crystal; space group; theory; calculated smallest direct band-gap energy Eg,dir [eV]
CoGaRhO4; P4_122; r²SCAN+U; 1.52